Calculated properties

Formula, Symmetry, Functional, Remark, Result
NaScF4, P4/mmm, SevenNet-0 (machine-learned potential), -, bulk modulus 78 GPa
Ga2InFe6Ti3, Immm, PET-OMat-S (machine-learned potential), -, transverse speed of sound in a polycrystal 3.275 km/s; elastic Debye temperature 461.7 K
LaYSeP, R3m, r2SCAN, doubtful, "resistivity times mean free path, ρλ (along c) 23.37 10⁻¹⁶ Ω m²"
Al2Ga2PSb3, Fmm2, r2SCAN, -, formation energy -0.31 eV/atom